Crystal & Space group & Case & Theory & Remark & Electron affinity [eV] \\
\hline
(11-20)-oriented ordered Ga0.5Al0.5N surface & R3m & d_slab = 4.7 Å & GGA-PBEsol & - & 4.02 \\
SrCrO4 & P21/c & (001) surface, 3.4 Å film & GGA-PBE & doubtful & 4.10 \\